Calculated properties

When O_i near the interfaces of HfO2 with a SiO2 interlayer on Si(001) (0.9 Å into the amorphous HfO2 from interface 2, the first interface of SiO2 with HfO2, bonded to 1 Hf + 1 O + 1 Si at charge 0, bonded to 1 Hf + 2 Si at charge -2, Fermi level at the VBM of Si, against O2 molecules) is calculated with r²SCAN (remark: one site in one model; includes a wider rearrangement of the stack; the defect moves or rebonds away from this site; not converged with the cell's size; its depth differs with its charge; not checked against measurements), the formation energy (charge -2) is -1.84 eV.
When a 4-atom Cu cluster on bare GaAs(110) (lowest form found, unreacted with the surface) is calculated with r2SCAN+rVV10 (remark: this method missed its lab check; an atom lies within the surface; includes a change of depth between the clusters; rests on an intact structure that is metastable against reacting with the surface), the energy to split into adsorbed clusters of 2 and 2 atoms is 0.46 eV.
We ran LAK on r2SCAN geometries on a Ga atom (bonded to 4 O; 3.44 Å from the defect) at interstitial H (charge -1; as H on metal; nearest metals Ga at 1.6 Å, Ga at 1.8 Å, Ga at 3.3 Å, Ga at 3.3 Å and Ga at 3.4 Å) in amorphous Ga2O3 (remark: such values missed their lab check; a learned potential made the glass; usually not the lowest form at this charge) and found that its quadrupole coupling C_Q of ⁷¹Ga is -13.5 MHz.
When an I atom (bonded to Ti, and to Co and Si of the surface; one of 2 alike) of intact adsorbed TiI4 on adsorbate-free (111) surface of CoSi2 with Si/Co/Si as its top three atomic layers (surface coverage 0.91 nm⁻²) is calculated with RPBE ΔSCF on r2SCAN+rVV10 geometries (remark: its lab check passed, but had no case like this; partly dissociated, with a bond stretched by over 18%; at best metastable, as a reacted form is lower), the core-level I 3d5/2 binding energy (from the Fermi level, calibrated to one measured line) is 619.77 eV.
We ran r²SCAN on a pair made of Ga on the Zn site and an In vacancy in InGaZnO4 (indium gallium zinc oxide) (P2/m, No. 10) (ordered cation arrangement, at the In site with 6 O nearest neighbours, mean distance 2.19 Å, net magnetization 1 μB in charge state -1 and 0 μB in charge state -2) (remark: this method missed its lab check) and found that its transition level above valence band (-1/-2) is 0.45 eV and its transition level below conduction band (-1/-2) is 1.34 eV.
When the oxidative addition IrH(CO)3(g) + CH3CH2I(g) → IrH(C2H5)I(CO)3(g) is calculated with PBE0-D3(BJ)//ωB97X-D3(BJ) (remark: the same calculation in ωB97M-V missed its lab check on transition metals' reaction enthalpies), the reaction enthalpy at 298 K is -111.2 kJ/mol.
We ran r²SCAN on a pair made of C substituting for O and N substituting for O in monoclinic O2Zr (P2_1/c, No. 14) (charge +2, at a 3-fold site of O, C1 symmetry, local vibrational mode: the only one, mainly a stretch of N-C) (remark: its lab check passed, but had no case like this) and found that its isotope shift of the harmonic wavenumber (¹⁵N in place of ¹⁴N at the defect's N) is -26.6 cm-1 and its isotope shift of the harmonic wavenumber (¹³C in place of ¹²C at the defect's C) is -36.8 cm-1.
We ran r²SCAN on an O atom (bonded to 1 In and 3 Zn; to 4 Zn without the defect; 2.26 Å from the defect) at an O vacancy (charge +2; the missing O was bonded to 2 In and 1 Zn; nearest metals In at 2.1 Å, Zn at 2.2 Å, In at 2.3 Å, Zn at 2.6 Å and Zn at 3.2 Å) in amorphous In-Zn oxide (In:Zn = 1:2) (remark: not checked against measurements; a learned potential made the glass; without the cell's charged background, about 0.2 eV higher per unit of positive charge; with the core hole its sign may differ) and found that its initial-state O 1s binding-energy shift (relative to its element's mean in the defect-free film) is 0.22 eV and its initial-state O 1s binding-energy shift (relative to the same atom without the defect) is 0.12 eV.
We ran r2SCAN+rVV10 on one Ne atom on free-standing 1H-MoSe2 monolayer doped with one O on an upper-face Se site (in the upper-side physisorption well) and found that its height above the sheet's mid-plane is 3.97 Å, its lateral distance from the defect's centre is 0.07 Å, its Bader charge of Ne is -0.01 e, its shortest distance from the guest Ne to the sheet's O is 2.87 Å, its largest displacement of an atom of the sheet is 0.01 Å and its net spin moment is 0.00 μB.
When interstitial O in the GeO2/Ge(001) interface region (1.2 Å into the Ge from interface 1, bonded to 2 Ge at charge 0, bonded to 2 Ge at charge -2) is calculated with r²SCAN (remark: one site in one model; its rebonding leaves an atom further out short of a bond; not converged with the cell's size; its depth differs with its charge; the same calculation in HSE06 missed its lab check), the effective correlation energy U (charge -1) is -0.92 eV.
We ran TASK on an O vacancy with 2 N in place of 2 O beside it near the interface of amorphous HfO2 on amorphous In3GaZn2O8 (0.1 Å into the a-HfO2 from interface 1) (remark: one site in one model; shallow levels aren't counted; involves a charge at which two N have bonded as N2 or its anion; the defect moves or rebonds away from this site; includes a wider rearrangement of the stack) and found that its stable charge with the Fermi level at the VBM of amorphous In3GaZn2O8 is 6 e.
When the 8-formula-unit BaTiO3 perovskite supercell with 1 Sr substituted for Ba and 1 Zr for Ti (one quasirandom cell at its zero-stress lattice parameters, R3m space group, pseudocubic axes ordered a ≤ b ≤ c) is calculated with DFT-LDA (remark: the same calculation in r2SCAN+rVV10 missed its lab check; the cell is polar, so this may be a frozen ferroelectric's response), the soft-mode frequency along a is 151 cm-1, the soft-mode frequency along b is 151 cm-1, the soft-mode frequency along c is 151 cm-1, the soft-mode share of the ionic permittivity along a is 0.23, the soft-mode share of the ionic permittivity along b is 0.23 and the soft-mode share of the ionic permittivity along c is 0.23.
When an O atom (neighbours Ga at 1.81 Å (which has 4 O), Zn at 1.95 Å (4 O), In at 2.05 Å (5 O)) in amorphous In-Ga-Zn oxide (In:Ga:Zn = 1:1:2) (defect-free, quenched sample 6, 1 eV broadening, energy scale calibrated to ZnO's measured peak) is calculated with r2SCAN with a full core hole (remark: such values missed their lab check; a learned potential made the glass), the onset of the O K-edge absorption (where the cross-section reaches 0.25 Mb) is 531.89 eV, the centroid of the O K-edge absorption (over 528 to 548 eV) is 538.95 eV, the peak energy of the O K-edge absorption (1st of 3 peaks) is 533.2 eV, the peak energy of the O K-edge absorption (2nd of 3 peaks) is 537.8 eV and the peak energy of the O K-edge absorption (3rd of 3 peaks) is 539.9 eV.
We ran HSE on an O vacancy with 2 H atoms added near the interface between orthorhombic HfO2(100) and amorphous SiO2 (in orthorhombic HfO2, 0.7 Å from interface 1) (remark: one site in one model; the passivant doesn't stay bonded at the defect; its depth differs with its charge; this method missed its lab check) and found that its isotropic Hf-177 hyperfine coupling of the atom with the most spin (charge state +3) is 280.5 MHz.
When an O atom (of a hydroxyl; neighbours Ga at 1.88 Å (which has 4 O), Zn at 1.94 Å (4 O); H at 0.981 Å; 0.98 Å from the defect) at interstitial H (charge +1; as a hydroxyl; nearest metals Zn at 2.3 Å, Zn at 2.3 Å, Ga at 2.4 Å, Zn at 2.5 Å and Ga at 3.0 Å) in amorphous Ga-Zn oxide (Ga:Zn = 1:1) is calculated with LAK ΔSCF on r2SCAN geometries (remark: a learned potential made the glass; without the cell's charged background, about 0.2 eV higher per unit of positive charge), the core-level O 1s binding-energy shift (relative to its element's mean in the defect-free film) is 1.77 eV.
When an O atom (in HIOSb; bonded to H and Sb; accepting an H bond from O, donating an H bond to O) of the adsorbed product of the step O-SbI2* + H2O → O-SbI(OH)* + HI (earlier: SbI3 binds at O-H and loses I as HI) on α-cristobalite SiO2(101) with 4.9 Q³ silanols/nm² (surface coverage 0.61 nm⁻²) is calculated with r2SCAN on r2SCAN+rVV10 geometries (remark: the product may have lower forms), the Bader charge of O (ground state) is -1.30 e.